Computed values

orthorhombic Mn2FeB2 in Pmmn; DFT-r2SCAN; incompressibility 215 GPa
Li2S(110) [Fm-3m] with a Mg2Si(111) [Fm-3m] overlayer, lattice match 2; r²SCAN+rVV10; interface separation energy 0.807 J/m^2; closest atomic contact across the interface 2.45 Å; interfacial dipole 0.103 eV
W(110) bonded to Y2SiO5(−111); r²SCAN+rVV10 (remark: this method failed a lab check: a work of adhesion's change between two substrates); work of interfacial separation per unit area 1.42 J/m^2; adhesion energy Wad (capped at twice the metal's surface energy) 1.42 J/m^2; contact angle 130 deg
SrZrO3(101) [Pnma]/ZrO2(001) [P4_2/nmc] interface; r²SCAN+rVV10 with HSE06 band edges; barrier height for holes going from SrZrO3 to ZrO2 1.21 eV; barrier height for electrons going from ZrO2 to SrZrO3 0.818 eV
junction between InGaAs (37.5% In) and InAlAs (37.5% In), pseudomorphic on In0.375Ga0.625As(001); HSE06+SOC; barrier height for electrons going from In0.375Ga0.625As to In0.375Al0.625As 0.664 eV; barrier height for holes going from In0.375Ga0.625As to In0.375Al0.625As 0.324 eV; theoretical Eg(In0.375Ga0.625As) 0.743 eV; theoretical Eg(In0.375Al0.625As) 1.73 eV
Y3TaO7(100) [C222_1]/CuAlS2(110) [I-42d] interface; r²SCAN+rVV10 with HSE06 band edges; barrier height for holes going from Y3TaO7 to CuAlS2 -1.29 eV; barrier height for electrons going from CuAlS2 to Y3TaO7 0.644 eV
MgBr2(0001) [P-3m1]/MgH2(110) [P4_2/mnm] interface; r²SCAN+rVV10 with HSE06 band edges; barrier height for holes going from MgBr2 to MgH2 -0.724 eV; barrier height for electrons going from MgH2 to MgBr2 -0.144 eV
Hf3Sr on amorphous HfO2; DFT-r2SCAN (remark: a learned potential made the glass; this method failed a lab check: effective work function on HfO₂); metal gate effective work function 3.27 eV
V2MnFe in Fm-3m; DFT-r2SCAN; mass per unit volume 6.67 g cm⁻³; energy relative to competing phases 15 meV/atom; cohesive energy per atom 4.46 eV per atom; Fermi-level density of states 0.40 per eV per atom
Im-3m Fe(100) on R-3m CuAlO2(01-12); r²SCAN+rVV10 (remark: this method failed a lab check: work of separation); interface separation energy 1.60 J/m^2
Sr2Si(001) [Pnma] with a NaBr(100) [Fm-3m] overlayer; r²SCAN+rVV10; interface separation energy 0.456 J/m^2; closest atomic contact across the interface 3.02 Å; interfacial dipole -0.204 eV
CdF2(111) [Fm-3m] with a Zr3Al3C5(0001) [P6_3/mmc] overlayer; r²SCAN+rVV10 (remark: this method failed a lab check: work of separation); interface separation energy 2.77 J/m^2
Im-3m V(100) on Fm-3m Fe3Al(100), fit 2; r²SCAN+rVV10; closest atomic contact across the interface 2.45 Å
tetragonal NaLa2CuGa2Ta2O12(111) in P4_2/n; DFT-r2SCAN (remark: may be polar); surface formation energy 1.27 J/m^2
2D heterostructure TeO2/HfS2; r²SCAN+rVV10 with HSE06 band edges (remark: this method failed a lab check: barrier for holes); barrier height for holes going from HfS2 to TeO2 -0.251 eV
trigonal Cs3ScNb2O8 in P-3m1; DFT-r2SCAN; mass per unit volume 4.62 g cm⁻³; energy relative to competing phases 27 meV/atom; cohesive energy per atom 5.78 eV per atom